Within r²SCAN, Mg3Ni7B2 in R-3m is found to have a density of 6.02 g/cm³, an energy above competing phases of -18 meV/atom, a cohesive energy of 4.47 eV/atom and a states at Fermi level of 0.44 per eV per atom.

Within r²SCAN, Pt₂B in Pnnm, no. 58 is found to have a density of 16.95 g/cm³, an energy above competing phases of -42 meV/atom, a cohesive energy of 6.14 eV/atom and a states at Fermi level of 0.20 per eV per atom.

Within GGA-PBE, CoS₂ in P3̄m1, no. 164 is found to have a density of 4.41 g/cm³, an energy above competing phases of 82 meV/atom, a cohesive energy of 4.01 eV/atom and a states at Fermi level of 0.89 per eV per atom. In experiments on CoS2 (cattierite, Pa-3), the density is 4.8 g/cm³.

Pd₂LuCa in Fm3̄m, no. 225 was studied in r²SCAN, where its density equals 8.68 g/cm³, its cohesive energy equals 4.44 eV/atom and its states at Fermi level equals 0.47 per eV per atom.

Be in P63/mmc was studied in r²SCAN, where its density equals 1.89 g/cm³, its energy above competing phases equals -1 meV/atom, its cohesive energy equals 3.80 eV/atom and its states at Fermi level equals 0.06 per eV per atom. Experimentally, it has a density of 1850 kg/m³ (at STP) and a cohesive energy of 77.5 kcal/mol (298 K).

Within r²SCAN+rVV10, ScSiCl in P4/nmm, no. 129 is found to have a density of 3.26 g/cm³, a cohesive energy of 4.88 eV/atom and a states at Fermi level of 0.262 per eV per atom.

Within GGA-PBE, TaHgS₂ in P6̄m2, no. 187 is found to have a density of 7.74 g/cm³, an energy above competing phases of -8 meV/atom, a cohesive energy of 4.41 eV/atom and a states at Fermi level of 0.64 per eV per atom.

Within r²SCAN, Li2TeO4 in C2/c is found to have a density of 4.53 g/cm³, an energy above competing phases of -55 meV/atom and a cohesive energy of 4.08 eV/atom. In the lab, Li2TeO4 (tetragonal, distorted inverse spinel, P4122) shows a density of 4.48 g/cm³ (measured density).

Cu₃Mn₄As₄ in P4̄2m, no. 111 was studied in r²SCAN, where its density equals 6.79 g/cm³, its energy above competing phases equals 25 meV/atom, its cohesive energy equals 3.58 eV/atom and its states at Fermi level equals 0.16 per eV per atom.

Within r²SCAN, Ni₄MgP₂ in P4₂/mnm, no. 136 is found to have a density of 6.33 g/cm³, an energy above competing phases of -2 meV/atom, a cohesive energy of 4.44 eV/atom and a states at Fermi level of 0.46 per eV per atom.

AlAgSe₂ in P3m1, no. 156 was studied in r²SCAN+rVV10, where its density equals 5.76 g/cm³, its energy above competing phases equals 74 meV/atom and its cohesive energy equals 3.72 eV/atom. Experimentally, AlAgSe2 (chalcopyrite, I-42d) has a density of 5.07 g/cm³ (X-ray).

ZnCuNi in P3₁12, no. 151 was studied in r²SCAN, where its density equals 8.97 g/cm³, its cohesive energy equals 3.45 eV/atom and its states at Fermi level equals 0.374 per eV per atom.